First-principles data

transition-state theory with Eckart tunneling on PBE0-D3(BJ)//ωB97X-D3(BJ) predicts that the gas-phase ligand exchange MoOCl4 + In(CH3)3 → MoO(CH3)Cl3 + In(CH3)2Cl (remark: not checked against measurements; part of the path wasn't followed, so the barrier may be higher; overstated, as the saddle lies below the reactants) has a base-10 logarithm of the limiting high-pressure rate constant k_∞ in cm³ molecule⁻¹ s⁻¹ at 100 °C of -14.5, a base-10 logarithm of the limiting high-pressure rate constant k_∞ in cm³ molecule⁻¹ s⁻¹ at 200 °C of -14.9, a base-10 logarithm of the limiting high-pressure rate constant k_∞ in cm³ molecule⁻¹ s⁻¹ at 300 °C of -15.1 and a base-10 logarithm of the limiting high-pressure rate constant k_∞ in cm³ molecule⁻¹ s⁻¹ at 400 °C of -15.2. PBE0-D4//rev-vdW-DF2 gives HgI₂ sublimation (layered crystal, P42/nmc, 8 formula units in the primitive cell) (remark: the same calculation in rev-vdW-DF2 missed its lab check on differences between like compounds) a sublimation energy at 0 K without ZPE of 100.6 kJ/mol, a subl. enthalpy (298 K) of 97.0 kJ/mol and a D4 contribution to ΔE_sub (static) of 79.3 kJ/mol. r2SCAN gives the Mo(Ti) defect in TiSi₂ (titanium silicide) (No. 63) (element-rich limits at μ_i = μ_i(pure element) or where a vacancy formation energy reaches zero, other compounds neglected) (remark: not checked against measurements) a heat of solution of bulk molybdenum at the Ti-rich limit of 1.08 eV and a heat of solution of bulk molybdenum at the Si-rich limit of -0.33 eV. PBEsol on r2SCAN geometries gives Ir on Ti's site in RuTi (Pm-3m) (rich limits set by the pure elements or spontaneous vacancies, ignoring other compounds) (remark: not checked against measurements) a heat of solution of bulk iridium at the Ru-rich limit of 1.01 eV and a heat of solution of bulk iridium at the Ti-rich limit of 2.52 eV. RPBE on rescaled r2SCAN geometries predicts that cleavage through a sheet of Ni on Rh sites in the (111) plane of Rh (Fm-3m) (4.0 Ni per nm² or 1 per 4 primitive cells of the plane, neutral cell, cut between atomic planes 2.19 Å apart) (remark: not checked against measurements; may be of another magnetic state) has a W_sep(with Ni) − W_sep(pure) per Ni atom for rigid cleavage of -0.08 eV, a rigid-block cohesive strength estimated at the separation of maximum traction in r2SCAN of 28.8 GPa and a relative change in cohesive strength vs. the pure crystal (estimated at the r2SCAN peak-stress separation) of -3.2 %. r2SCAN predicts that HfO₂:Al,W (6.25 and 3.12 cat%, respectively) in the monoclinic P21/c phase (zero external stress, random alloy modelled by one Hf₂₉Al₂WO₆₄ SQS) (remark: not checked against measurements) has a min(a_pc, b_pc, c_pc) of 5.091 angstrom, a b_pc (a_pc ≤ b_pc ≤ c_pc) of 5.127 angstrom and a longest pseudocubic lattice parameter of 5.309 angstrom. HSE06 on r2SCAN geometries gives the metal atom (of those within 4 Å) whose 1s level changes most at interstitial H (charge +1) in non-crystalline In–Ga–Zn oxide with [In]:[Ga]:[Zn] = 3:2:1 (remark: such values missed their lab check; a learned potential made the glass; some sites include a lasting rearrangement of the glass) an absolute ⁷¹Ga C_Q (highest of 16 sites where that metal is Ga) of 30.1 MHz, a 1σ site-to-site scatter of the unsigned ⁷¹Ga quadrupole coupling C_Q (e²qQ/h) for 16 sites where the atom in question is Ga of 5.5 MHz, a site-averaged size of the nuclear quadrupole coupling constant C_Q of ⁷¹Ga over 12 sites with 4 O neighbors of 20.4 MHz and a site-averaged size of the nuclear quadrupole coupling constant C_Q of ⁷¹Ga over 4 sites with 5 O neighbors of 18.5 MHz. ωB97X-D3(BJ) gives the gas-phase reaction MoOCl4 + Si(CH3)(OSiH3)3 → MoO(CH3)Cl3 + SiCl(OSiH3)3 (second reactant: a molecular model of a methyl; surface modeled: a low-k organosilicate) an entropy of reaction at 298 K and 1 bar of 25.9 J/(mol K). LAK with a full core hole on r2SCAN geometries predicts that an O atom (of a hydroxyl; neighbours Ga at 2.08 Å (which has 5 O), In at 2.23 Å (6 O), In at 2.33 Å (5 O); H at 0.973 Å; 0.97 Å from the defect) at interstitial H (charge +1; as a hydroxyl; nearest metals Ga at 2.5 Å, In at 2.7 Å, Ga at 2.8 Å, Zn at 2.8 Å and In at 2.9 Å) in non-crystalline In–Ga–Zn oxide with [In]:[Ga]:[Zn] = 2:2:1 (remark: such values missed their lab check; a learned potential made the glass) has a change in oxygen K-edge X-ray absorption onset energy from that of the same atom without the defect of 1.89 eV and an O K-edge XANES centroid shift (same atom, with defect minus without) of 0.76 eV. HSE06 predicts that a nearest-neighbor Sr(Hf)–Hᵢ pair in HfZrO₄ (hafnium zirconium oxide) (No. 7) (polar orthorhombic phase, Hf and Zr in alternate (001) planes, charge 0, spin 1/2, about C1 symmetry, nucleus: O with 1 O at 2.08 Å, 1 Hf at 2.09 Å, 1 Zr at 2.10 Å and 1 Sr at 2.32 Å, with the most spin) (remark: this charge is never the stable one) has a N_p↑ − N_p↓ in the atom's PAW sphere of 0.512 electrons. optB88-vdW//rev-vdW-DF2 gives the conversion of adsorbed CH₃CH₂OH to adsorbed CH₃CH₂O plus adsorbed hydrogen on Ru(0001) covered beforehand by 1.3 DMBD per nm² (1.59 nm² cell, dmbd: 2,3-dimethylbutadiene) (remark: not checked against measurements) a ΔE_rxn (species adsorbed separately) of -0.58 eV. r2SCAN-D4//ωB97X-D3(BJ) gives gas-phase AsH₂(NiPr₂) fragmentation yielding AsH₂ and NiPr₂ (remark: not checked against measurements) a bond cleavage energy at 0 K of 1.90 eV.